compound, space group, case, functional, remark, result
Au2PdTi(001) slab, Pmmn, 9.9 Å film, PBEsol, -, calculated bandgap energy 0.00 eV
Sr2NiPoO6, C2/m, -, r2SCAN, -, lattice parameter a 9.793 Å; b-axis length 5.653 Å; c 5.717 Å
Nb2PtSi2, C2/m, "neutral O interstitial, 30-atom cell, from the pure elements", OFR2, doubtful: it includes the strain energy of another functional's geometry, formation energy -1.77 eV
Mg2MnSe3, Imm2, -, PBEsol, not the ground state, polycrystalline shear modulus in the Voigt-Reuss-Hill approximation 14.22 GPa; isotropic Young's modulus in the Voigt–Reuss–Hill (VRH) scheme 39.02 GPa; largest atomic spin magnetic moment 4.245 μB; Poisson's ratio (Voigt–Reuss–Hill average) 0.372; longitudinal wave velocity of the polycrystalline aggregate 4.341 km s⁻¹; transverse elastic wave velocity in the polycrystal 1.962 km s⁻¹
Cr3Ca2O8, C2/m, "neutral Ca vacancy, 26-atom cell", r2SCAN+rVV10, "doubtful: the average over energy may be far from the value at the Fermi level itself, and can even change the other way", DOS within ~0.4 eV of E_F 0.278 states/eV per atom
In4P3Sb, R3m, "(11-20) surface, 10.7 Å film", LDA, -, calculated bandgap energy 0.67 eV
Zn2HgSeTe2, P3m1, "neutral interstitial Cu, 36-atom cell, from the pure elements", PET-OMat-S (machine-learned potential), -, formation energy 0.98 eV
NiTi3Ge2Si2, Pm, "Ag-on-Ni substitution, 1 in 4", optB88-vdW, doubtful: it includes the strain energy of another functional's geometry, substitutional energy 1.37 eV